Computed values

Formula & Symmetry & System & Functional & Mean distance to the nearest neighbour [Å] & Distance between the film's outermost nuclei [Å] & Shortest distance between two atoms [Å] \\
\hline
Hf₃ZrCN & Amm2, orthorhombic & (010) face, 3.8 Å film & DFT-PBEsol & 2.198 & 2.884 & 2.186 \\